DFT results

- gaseous FeCl2(CO)4, name: tetracarbonyldichloroiron: ωB97M-V//ωB97X-D3(BJ) ground state multiplicity M 1
- gaseous Ir(acac)(cod)⁻, anion of: (acetylacetonato)(1,5-cyclooctadiene)iridium: ωB97M-V//ωB97X-D3(BJ) ground state multiplicity M 2
- gaseous HfMeF2⁺, cation of: difluoro(methyl)hafnium: ωB97M-V//ωB97X-D3(BJ) ground state multiplicity M 1
- gaseous InHBr⁻, anion of: bromohydridoindium: ωB97M-V//ωB97X-D3(BJ) ground state multiplicity M 1